{"formula": "TiSi₂ grown by thermal ALD on Si-terminated C49 TiSi₂(021) (lattice axes ordered a < c < b) with the pulse sequence TiBr₄ → SiHCl₃ → H₂", "case": "doses: 10 Pa for 2 s then 100 Pa for 10 s then 100 Pa for 10 s, with 5 s purges", "xc": "a mean-field microkinetic model on rev-vdW-DF2 (worse than guessing on published processes)", "remark": "this model missed its lab check; some by-products' volatility is assumed; saturation is unsure, as dense layers rebuild the surface; etching; that may be false, as this functional puts deposition too far uphill", "net areal density of Si atoms added per cycle at 400 °C [atoms/nm²]": -0.81, "net areal density of Ti atoms added per cycle at 400 °C [atoms/nm²]": -0.41}
{"formula": "thermal ALD of TaSi2 on Si-terminated TaSi2(10-12) from TaCl5, then Si2Cl6, then H2", "case": "doses: 10 Pa for 2 s then 100 Pa for 10 s then 100 Pa for 10 s, with 5 s purges", "xc": "a mean-field microkinetic model on optB88-vdW//rev-vdW-DF2 (worse than guessing on published processes)", "remark": "this model missed its lab check; some by-products' volatility is assumed; no growth of TaSi2; that may be false, as this functional puts deposition too far uphill; not yet steady", "net areal density of Si atoms added per cycle at 200 °C [atoms/nm²]": 0.00}
{"formula": "three-step thermal ALD of Ti₅Si₃ with TiCl₄, Si₂Cl₆ and H₂ pulses, in that order, on Ti₅Si₃(0001) with mixed Si–Ti termination", "case": "doses: 10 Pa for 2 s then 100 Pa for 10 s then 100 Pa for 10 s, with 5 s purges", "xc": "a mean-field microkinetic model on optB88-vdW//rev-vdW-DF2 (worse than guessing on published processes)", "remark": "this model missed its lab check; some by-products' volatility is assumed; no growth of Ti5Si3; that may be false, as this functional puts deposition too far uphill", "net areal density of Si atoms added per cycle at 200 °C [atoms/nm²]": -0.043, "net areal density of Ti atoms added per cycle at 200 °C [atoms/nm²]": -0.072}
{"formula": "thermal ALD of ZrSi₂ onto the Si-terminated ZrSi₂(021) substrate (c < a < b axis convention) from Zr(N(CH₃)₂)4, then SiH₃N(CH₃)₂", "case": "doses: 10 Pa for 2 s then 100 Pa for 10 s, with 5 s purges", "xc": "a mean-field microkinetic model on rev-vdW-DF2 (worse than guessing on published processes)", "remark": "this model missed its lab check; growth from the precursor alone may be false; the model has no sink for the precursor's carbon, so any that stays limits growth; no growth of ZrSi2, with solid C favoured; that may be false, as this functional puts deposition too far uphill; not yet steady", "net areal density of Si atoms added per cycle at 200 °C [atoms/nm²]": 0.21, "net areal density of Zr atoms added per cycle at 200 °C [atoms/nm²]": 0.10}
{"formula": "thermal ALD of TiSi on Si-terminated TiSi(210) (axes b < c < a) from Ti(N(CH₃)₂)4, then SiH₂Cl₂", "case": "doses: 10 Pa for 2 s then 100 Pa for 10 s, with 5 s purges", "xc": "a mean-field microkinetic model on r2SCAN+rVV10//rev-vdW-DF2 (worse than guessing on published processes)", "remark": "this model missed its lab check; growth from the precursor alone may be false; the model has no sink for the precursor's carbon, so any that stays limits growth; some by-products' volatility is assumed; saturation is unsure, as dense layers rebuild the surface; no growth of TiSi, with solid SiC favoured; that may be false, as this functional puts deposition too far uphill", "net areal density of Si atoms added per cycle at 100 °C [atoms/nm²]": 0.00, "net areal density of Ti atoms added per cycle at 100 °C [atoms/nm²]": 0.00, "net areal density of Si atoms added per cycle at 200 °C [atoms/nm²]": 0.081, "net areal density of Ti atoms added per cycle at 200 °C [atoms/nm²]": 0.041}